At the r²SCAN on HSE06 geometries level, Tc_Ti in rutile (TiO₂) (charge 0, spin 3/2, about D2h symmetry, nucleus: Ti with 6 O at 1.93 to 2.00 Å, 2.98 Å from the atom with the most spin, mean of 2 alike) (remark: not checked against measurements) shows a nuclear quadrupole coupling constant CQ of ⁴⁷Ti of -17.2 MHz.
At the HSE06 on r²SCAN geometries level, an O atom (bonded to 2 Ga and 1 Zn; 3.12 Å from the defect) at an O vacancy holding two H (charge 0; as two H on metals; the missing O was bonded to 1 In, 2 Ga and 1 Zn; nearest metals Ga at 2.0 Å, Ga at 2.2 Å, In at 2.3 Å, Zn at 2.8 Å and Ga at 3.4 Å) in amorphous 2:3:1 indium-gallium-zinc oxide (remark: such values missed their lab check; a learned potential made the glass) shows a ¹⁷O quadrupolar coupling constant C_Q of 5.82 MHz.
At the r²SCAN+rVV10 level, a surface Si atom (bonded to 3 N, and to Cl of the adsorbate; 0.2 Å above the adsorbate-free surface's top heavy atom) beside intact adsorbed SiCl4 on beta-Si₃N₄ (101̄0) (clean surface) (surface concentration Γ = 0.76 nm⁻²) (remark: at best metastable, as a reacted form is lower) shows a smallest bond length d(Si–N) of 1.65 Å, a Si-N bond length (max) of 1.67 Å and a Si(surface)-Cl(adsorbate) bond distance of 2.39 Å.
At the LDA on r²SCAN+rVV10 geometries level, an isolated slab with 6 metal-atom layers built from bulk P21/c HfO₂ in the (1̄11) orientation (adsorbate 2 H₂O on each face, 2 Y on Hf site(s) and 1 O vacancy per 44 Å² surface cell, dopants in the second cation layer from a face) (remark: not checked against measurements; sensitive to the arrangement of H) shows a Δ(E_vac,near − E_vac,far) on doping (faces near to and far from the dopants) of -0.08 eV.